Simulation summary

Task: estimate the r²SCAN result for an O atom (of a hydroxyl; neighbours Ga at 1.87 Å (which has 4 O), Zn at 2.09 Å (4 O), Zn at 2.09 Å (4 O); H at 1.000 Å; 1.0 Å from the defect) at interstitial H (charge +1; as a hydroxyl; nearest metals Ga at 2.5 Å, Zn at 2.5 Å, Zn at 2.5 Å, Zn at 2.6 Å and Ga at 3.0 Å) in InGaZnO4 with an amorphous structure (remark: not checked against measurements; a learned potential made the glass; without the cell's charged background, about 0.2 eV higher per unit of positive charge; with the core hole its sign may differ).
Answer: O 1s XPS binding energy shift (initial-state approximation) referenced to the mean of all O sites in the defect-free film 1.45 eV and ΔEB(O 1s, initial state) with respect to the same site in the defect-free cell 1.95 eV